aqueous [Ni(C3H3NS)(H2O)5]²⁺, octahedral, triplet, ligand bound by 1 ring N; ligand, in any protonation state: thiazole
functional: B3LYP-D4/C-PCM with no outer waters
length of the O–H bond to the most positive H atom: 0.971 Å
zero-point energy (ZPE): 475.6 kJ mol⁻¹
CN(Ni): 6

aqueous [Fe(C5H9NO2)(OH)(H2O)4]²⁺, octahedral, sextet, ligand bound by 1 carboxyl O, protonated at amine N; ligand, in any protonation state: L-prolinate
functional: B3LYP-D4/C-PCM with no outer waters
length of the O–H bond to the most positive H atom: 0.972 Å
zero-point energy (ZPE): 681.2 kJ mol⁻¹
CN(Fe): 6

[Cd(C4H4O6)(H2O)5](aq), capped trigonal prismatic, singlet, ligand bound by 1 alcohol OH and 1 carboxyl O, protonated at alcohol O and coordinated alcohol O; ligand, in any protonation state: L-tartrate
functional: B3LYP-D4/C-PCM with no outer waters
length of the O–H bond to the most positive H atom: 0.971 Å
zero-point energy (ZPE): 557.9 kJ mol⁻¹
CN(Cd): 7

[Ni(NO3)(OH)(H2O)4](aq), octahedral, triplet, ligand bound by 1 O; ligand, in any protonation state: nitrate
functional: B3LYP-D4/C-PCM with no outer waters
length of the O–H bond to the most positive H atom: 0.971 Å
zero-point energy (ZPE): 333.7 kJ mol⁻¹
CN(Ni): 6